[DFT (r2SCAN)] Ti2Ir2Au (space group No. 127): L* value = 79, CIE a* = -1, b* (CIELAB color) = 5, CIELAB chroma C* = 5
[DFT (r2SCAN)] HfZrS (space group No. 156): L* value = 76, CIE a* = -8, b* (CIELAB color) = 2, CIELAB chroma C* = 8